Calculated properties

PET-OMat-S (machine-learned potential) run on (010)-oriented orthorhombic Sn4Zn surface (No. 68), 11.8 Å film finished: surface energy per unit area = 0.30 J m-2
GGA-PBEsol run on ZrPd5Ag2 (I4/mmm) finished: formation energy from the elements = -0.46 eV per atom
HSE run on (010)-oriented monoclinic Zr2Y2O7 surface (No. 12), 9.4 Å film finished: mean nearest-neighbour distance = 2.008 Å, slab thickness d between the centres of the outermost atoms = 8.256 Å, shortest interatomic distance = 1.925 Å
WC run on TiNi4Cu (F-43m), neutral Cu vacancy, 24-atom cell, from the pure elements (remark: doubtful: it includes the strain energy of another functional's geometry) finished: formation energy = 2.02 eV
r2SCAN+SOC run on monoclinic WTa5CN5 (No. 6), F atom occupying a N lattice site (site 1 of 5), 1 in 10 (remark: doubtful: it includes the strain energy of another functional's geometry) finished: substitution energy E_sub = 1.62 eV
DD-RSH-CAM run on SnZrBr6 (C2/m), In substituting for Sn, 1 in 4 finished: calculated electronic gap between occupied and empty levels = 1.145 eV, total magnetic moment per cell = 1 μB, maximum atom-resolved spin moment = 0.338 μB
vdW-DF-cx run on orthorhombic Ti3CaBa2F18 (No. 71) (remark: doubtful) finished: CBM effective mass = 8.89 mₑ
rVV10 run on monoclinic PdTeO3 (No. 11) finished: CBM effective mass = 0.71 mₑ